First-principles data

| Compound | Space group | Case | Functional | Shortest interatomic distance to Ta at the core in charge state +1 [Å] | Löwdin Q(Ta), core site, charge state +1 [e] | Distance of the lowest-energy site from the dislocation core centre, charge state +1 [Å] | Excess Voronoi volume, in the undecorated dislocation core, of the lowest-energy site for defect charge +1 [%] |
|---|---|---|---|---|---|---|---|
| SiC | P63mc | Ta on Si's site at the C core of the Frank partial of vacancy type, 4H polytype, Burgers vector 1/4[0001], line along ⟨11-20⟩, fault plane (0001), lowest core structure found, one defect per 12.3 Å of line | r2SCAN meta-GGA | 2.00 | 1.21 | 2.4 | 10.4 |